Calculated properties

the reaction Al(acac)* → Al* + acac* on Rh(111) (acac: acetylacetonate) was studied in rev-vdW-DF2, where its dTS(Al-O), breaking bond equals 2.69 Å, its modulus of the imaginary harmonic frequency of the transition structure on a rigid slab equals 117 cm^-1, its net atomic Bader charges summed over the adsorbate in the transition state equals 0.35 e and its ZPE correction to the forward barrier equals -0.09 eV.
Within rev-vdW-DF2, Al(CH3O)Cl2* → AlCl2* + CH3O* on Al-terminated Al3Ta(110) is found to have a dTS(Al-O), breaking bond of 2.66 Å, a modulus of the imaginary harmonic frequency of the transition structure on a rigid slab of 172 cm^-1, a net atomic Bader charges summed over the adsorbate in the transition state of -1.30 e and a ZPE correction to the forward barrier of -0.03 eV.
the reaction Al(C2H5)(dmap)* → Al(C2H5)* + dmap* on Al/Ni-terminated NiAl(110) (dmap: 1-dimethylamino-2-propoxide) was studied in rev-vdW-DF2 (remark: DFT didn't follow the whole path), where its dTS(Al-O), breaking bond equals 2.82 Å, its modulus of the imaginary harmonic frequency of the transition structure on a rigid slab equals 99 cm^-1, its net atomic Bader charges summed over the adsorbate in the transition state equals -0.17 e and its ZPE correction to the forward barrier equals -0.04 eV.
Within rev-vdW-DF2, the dissociation step Al(C5H7O2)* → Al* + C5H7O2* (C5H7O2 = acetylacetonate) on Mo(110) (acac: acetylacetonate) (remark: DFT didn't follow the whole path) is found to have a dTS(Al-O), breaking bond of 2.75 Å, a modulus of the imaginary harmonic frequency of the transition structure on a rigid slab of 97 cm^-1, a net atomic Bader charges summed over the adsorbate in the transition state of -1.20 e and a ZPE correction to the forward barrier of 0.01 eV.